{"formula": "surface reaction BH₃_ads → BH₂_ads + H_ads on single-crystal Ru(101̄1)", "xc": "harmonic transition-state theory on RPBE//rev-vdW-DF2", "log10 k_f(200 °C) in s⁻¹": 12.2, "log10 k_f(300 °C) in s⁻¹": 12.5, "log10 k_f(400 °C) in s⁻¹": 12.7, "log10(k_rev/s⁻¹) at 300 °C, per site at unit coverages": 8.6, "log10 of the probability of reaction per surface impingement from the gas at 300 °C": 0.0}
{"formula": "WO(OH)₂⁻ formation by electron attachment to gas-phase WO₂(OH)₂ with loss of a neutral oxygen atom", "xc": "B2GP-PLYP-D3(BJ)//ωB97X-D3(BJ)", "remark": "not checked against measurements", "E_th (thermochemical, 0 K) [eV]": 6.33}